Computed values

With HSE06 on r²SCAN geometries, we obtain for an O atom (bonded to 1 In and 3 Zn; 2.94 Å from the defect) at an O vacancy holding two H (charge 0; as two H on metals; the missing O was bonded to 1 In, 1 Ga and 1 Zn; nearest metals Zn at 2.6 Å, In at 2.6 Å, Ga at 2.7 Å, Zn at 2.9 Å and Zn at 3.2 Å) in amorphous InGaZnO4 of low density (5.53 g/cm³) (remark: such values missed their lab check; a learned potential made the glass; the sign means little, as η is near 1) an electric quadrupole coupling constant C_Q of the O-17 nucleus of 2.91 MHz.
Calculations on the Al self-interstitial in cubic ScAl3 in Pm-3m (aluminum split-interstitial pair centered on an aluminum lattice site, approx. ⟨100⟩-oriented) with PBEsol + dilute-defect thermodynamics with r²SCAN vibrations (remark: not checked against measurements) yield a log₁₀ of the thermal-equilibrium defect concentration per lattice site at 400 °C at exact stoichiometry of -20.6, a log10 ceq (per lattice site) at 400 °C, Al-rich by 0.2 at.% of -18.3 and a log10 ceq (per lattice site) at 400 °C, Sc-rich by 0.2 at.% of -22.7.
Calculations on orthorhombic NiYC2 in Amm2 (crystal structure from r²SCAN, cell edges a, b, c in order of increasing length) with HSE06 (remark: the lattice has imaginary phonons at 295 K in one or more functionals) yield a mean Fermi velocity vF of 6.00 ×10⁵ m/s.
With r²SCAN+rVV10, we obtain for the reaction Y-O + HF → Y-F + H-O of one molecule with one Y-O bond in amorphous Y2O3 network (state: product, site: one 2.32 Å bond selected for low TS energy, attacked Y neighbours: 6 O, leaving O neighbours: 3 Y, angles to the bond at O: 96°, 131°) (remark: a learned potential made the glass; other bonds change too; the molecule falls apart with no barrier) an Y···O separation of the attacked centre and the leaving atom of 3.36 Å, a distance between the attacked Y and the F of the molecule of 2.38 Å, an interatomic distance between the reacting molecule's F and the migrating H of 1.50 Å and a d(O_leaving–H_transferred) of 0.99 Å.
With r²SCAN+rVV10, we obtain for initially bare Cu(100), after adsorbing 15.8 Cl per nm² (1.01 nm² cell) (remark: a rebuilt layer, which a real surface needn't reach; from a provisional projection) an avg. ICOHP (Cu–Cu back bonds, intact), before modification, surface Cu binding 1 added Cl of -0.84 eV and an avg. ICOHP (Cu–Cu back bonds, intact), after modification, surface Cu bound to 1 added Cl of -0.84 eV.
Calculations on w-LiI with a 180° domain wall on (31-40) (stepped IDB* (a kink each 3½ cells), propagating through movement of those kinks, under -3% c-plane biaxial strain) with HSE06 on r²SCAN+rVV10 geometries (remark: not checked against measurements; small changes of the gap are unreliable) yield a calculated bandgap (of a single domain, on the supercell's k-mesh) of 5.39 eV, a calculated bandgap (with the walls, on the supercell's k-mesh) of 5.39 eV, a VBM position relative to the single-domain VBM of 0.01 eV and a conduction-band edge shift relative to a single domain of 0.01 eV.
With r²SCAN+rVV10, we obtain for amorphous Al2O3 bearing 7.2 OH per nm², with adsorbed GeCl4 (molecular adsorbate, areal density 0.90 nm⁻²) (remark: not checked against measurements; one small patch, and a learned potential made the glass; the surface is metastable, as it has a lower form; a bond of the surface opens) an Ead (negative values indicate attraction to the surface) of -0.92 eV.
With ωB97M-V/SMD//B3LYP-D4, we obtain for hydrolytic Si–N scission by the acid H3O⁺(aq) in a Si(OH)3-NHSiH3 cluster representing silicon nitride (explicit solvation by 3 further H2O, 1 mol dm⁻³ etchant, by an associative mechanism) (remark: this method missed its lab check) an electronic energy ΔE of the prereaction complex referenced to the free reactants of -48.5 kJ/mol, a ΔE_elec of TS1 (Si-O formation) vs. separated reactants of -43.0 kJ/mol, an electronic energy of intermediate 1 (adduct) referenced to the infinitely separated reactants of -60.6 kJ/mol, an Eel(TS2, H transfer) − Eel(separated reactants) of -44.0 kJ/mol, an electronic energy of the adduct intermediate IM2 with respect to the separated reactants of -46.3 kJ/mol and an electronic energy of TS3 (Si-N bond cleavage) relative to the separated reactants of -36.1 kJ/mol.
With HSE06 on r²SCAN geometries, we obtain for an O atom (neighbours In at 2.10 Å (which has 5 O), Zn at 2.11 Å (4 O), In at 2.17 Å (6 O), In at 2.25 Å (5 O); 2.44 Å from the defect) at an O vacancy holding two H (charge +1; as two H on metals; the missing O was bonded to 2 In and 1 Zn; nearest metals Zn at 1.8 Å, In at 2.1 Å, In at 2.2 Å, In at 3.2 Å and In at 3.4 Å) in amorphous In-Zn oxide (In:Zn = 1:1) (remark: a learned potential made the glass; the structure isn't a minimum in HSE06; this form is never the stable one in HSE06) a one-third of the trace of the ¹⁷O hyperfine tensor of -17.4 MHz, an oxygen-17 principal hyperfine parameter A of smallest magnitude of -1.3 MHz, a principal ¹⁷O hyperfine coupling constant of intermediate magnitude of -1.5 MHz and a largest-magnitude ¹⁷O A-tensor principal component of -49.3 MHz.
Calculations on the reaction MoCl5* + SiH3* → MoCl4* + SiH3Cl* on Mo(321) with RPBE//rev-vdW-DF2 (remark: this method puts whole depositions too far uphill) yield a reaction energy E_rxn, non-interacting separate adsorbates of 0.56 eV.
With LAK on r²SCAN geometries, we obtain for a Zn atom (neighbours O at 1.91, 1.93 and 1.98 Å; H at 1.80 Å; nearest metal Zn at 2.67 Å; 1.8 Å from the defect) at interstitial H (charge 0; as H on metal; nearest metals Zn at 1.8 Å, Zn at 1.8 Å, Ga at 2.5 Å, Zn at 2.9 Å and Zn at 3.0 Å) in a-InGaZnO (In:Ga:Zn = 1:1:2) (remark: a learned potential made the glass; the structure isn't a minimum in HSE06; this form is never the stable one in HSE06) a s-projected atomic spin population (PAW sphere) of -0.009 electrons, a np↑ − np↓ within the atomic PAW sphere of 0.014 electrons and a d spin density integrated over the atom's PAW sphere of 0.053 electrons.
With ωB97M(2)//PBE0-D3(BJ), we obtain for gaseous WCl an energy of the broken-symmetry quartet relative to the sextet of 68.7 kJ/mol.
With optB88-vdW//rev-vdW-DF2, we obtain for surface-bound CH3C on the mixed Hf/N-terminated (100) plane of HfN (A = 1.03 nm²) (remark: not checked against measurements; the program warned about an electronic state) an E_f per adsorbate at 6.8 nm⁻² (average, referenced to CH4(g) and H2(g)) of 2.75 eV, an E_f per adsorbate at 7.8 nm⁻² (average, referenced to CH4(g) and H2(g)) of 2.83 eV, an E_f per adsorbate at 8.8 nm⁻² (average, referenced to CH4(g) and H2(g)) of 2.92 eV and an E_f per adsorbate at 9.7 nm⁻² (average, referenced to CH4(g) and H2(g)) of 3.07 eV.
Calculations on the hydrolysis in liquid water of the Si–O linkage of a Si(CH3)2(OH)-OSi(OH)3 cluster representing a low-dielectric-constant organosilicate (3 additional explicit water molecules, pure water, associative pathway, not the lowest one found) with ωB97M-V/C-PCM//B3LYP-D4 (remark: this method missed its lab check) yield a Gibbs energy of activation at 25 °C taken as the largest increase from the reactants or any preceding minimum of 142.9 kJ/mol.
Calculations on a Ga atom (bonded to 5 O; 3.74 Å from the defect) at interstitial H (charge -1; as H on metal; nearest metals Ga at 1.6 Å, Ga at 2.2 Å, Ga at 2.5 Å, Ga at 2.6 Å and Ga at 3.2 Å) in amorphous Ga2O3 with r2SCAN (remark: such values missed their lab check; a learned potential made the glass; usually not the lowest form at this charge; includes a lasting rearrangement of the glass) yield a NQCC C_Q for Ga-71 of -17.5 MHz and an asymmetry ηQ of the quadrupole coupling tensor of 0.75.
With optB86b-vdW on r²SCAN geometries, we obtain for Ni at the C position in orthorhombic Mo2C in Pbcn (remark: not checked against measurements) a solution energy of Ni relative to bulk Ni and diamond of 3.79 eV.
With RPBE//rev-vdW-DF2, we obtain for the reaction Ru(EtCp)(dmpd)* + O* → Ru(cyclo[C(CH2CH2)CHCHCHCH])(dmpd)* + OH* on Ru(10-11) (dmpd: 2,4-dimethylpentadienyl) (remark: this method puts whole depositions too far uphill) a reaction energy E_rxn, non-interacting separate adsorbates of -1.71 eV.
Calculations on a rutile TiO2 supercell (8 formula units) with 1 Ge substituting for Ti (stress-free, space group C2/m, the ideal rutile cell's axes a ≤ b, single domain at 0 K and fixed strain) with PBEsol (remark: the same calculation in r2SCAN+rVV10 missed its lab check; undoped rutile TiO2 comes out much too soft) yield an effective dielectric constant along the c axis over a ±1 MV/cm field range of 171, an induced polarisation along the c axis at 1 MV/cm of 15.01 μC/cm² and a c-axis energy storage density (ESD) at 1 MV/cm of 6.88 J/cm³.
Calculations on C3H4O4 in aqueous solution (singlet, protonated at carboxyl O ×2; ligand, in any protonation state: malonate) with ωB97M-V/SMD//B3LYP-D4 with no outer waters yield an energy of the highest occupied molecular orbital of -10.992 eV, a LUMO eigenvalue (state may have diffuse character) of 0.852 eV, a solvation free energy (continuum model) of -56.5 kJ/mol and a dipole moment μ of 4.01 D.
With r²SCAN+rVV10, we obtain for the reaction O-H* + SiCl4 → O-SiCl3* + HCl (first ligand exchange) on hydroxylated monoclinic ZrO2(-111), with 4.5 bridging OH per nm² (1.33 nm² cell) (remark: the saddle covers only part of the step) a TS distance between the H and Cl atoms that become bonded of 2.47 Å, a TS distance between the Si and O atoms that become bonded of 1.68 Å, a TS bond length of the O–H bond that is cleaved of 0.97 Å, a TS bond length of the Si–Cl bond that is cleaved of 2.49 Å and a lower bound on the TS imaginary frequency of 36 cm^-1.
With r²SCAN on HSE06 geometries, we obtain for a Ga vacancy defect in zinc blende GaP in F-43m (charge -1, spin 1, about C3v symmetry, nucleus: P with 4 Ga at 2.36 to 2.37 Å, 3.91 Å from the atom with the most spin, mean of 3 alike) an atomic spin population (Voronoi partitioning) of 0.030 electrons.
With ωB97M-V//ωB97X-D3(BJ), we obtain for the gas-phase dissociative ionization e⁻ + Al(O2CH) → Al⁺ + O2CH + 2 e⁻ (remark: not checked against measurements) a thermochemical threshold Eth(0 K) of 11.18 eV.
With PBEsol on r²SCAN+rVV10 geometries, we obtain for w-Al0.750Ga0.250N with a 180° domain wall on (21-30) (IDB* with kinks 2.5 u.c. apart, migration step = shift of the existing kinks, one random sample, N = 216 sites) (remark: not checked against measurements) a σDW of 309 mJ/m².
With LAK on r²SCAN geometries, we obtain for an O atom (bonded to 2 Ga and 1 Zn; 3.89 Å from the defect) at an O vacancy holding one H (charge +1; as H on metal; the missing O was bonded to 2 Ga and 1 Zn; nearest metals Ga at 2.0 Å, Ga at 2.0 Å, Zn at 2.9 Å, Ga at 3.2 Å and Ga at 3.3 Å) in a-InGaZnO (In:Ga:Zn = 1:3:2) (remark: such values missed their lab check; a learned potential made the glass) an electric quadrupole coupling constant C_Q of the O-17 nucleus of 3.66 MHz.